Computed values

At the B2GP-PLYP-D3(BJ)//ωB97X-D3(BJ) level, the gas-phase dissociative ionization e⁻ + Cu(acac)2 → Cu(acac)⁺ + acac + 2 e⁻ (acac: acetylacetonato) (remark: not checked against measurements) shows a 0 K thermochemical limit for the reaction of 11.03 eV.

At the PBE0-D3(BJ)//ωB97X-D3(BJ) level, the gas-phase ion-pair formation e⁻ + GeH(NMe2)2 → GeH(NMe2)⁺ + NMe2⁻ + e⁻ (remark: not checked against measurements) shows a 0 K thermochemical limit for the reaction of 9.10 eV.

At the PBE0-D3(BJ)//ωB97X-D3(BJ) level, the gas-phase dissociative ionization e⁻ + PH2(OEt) → PH2 + OEt⁺ (rearranged) + 2 e⁻ (remark: not checked against measurements) shows a 0 K thermochemical limit for the reaction of 9.56 eV.

At the CCSD(T)//ωB97X-D3(BJ) level, the reaction TiI2(g) + e⁻ → TiI⁺(g) + I(g) + 2e⁻ (remark: not checked against measurements; includes a large, rough spin-orbit shift) shows a 0 K thermochemical limit for the reaction of 10.46 eV.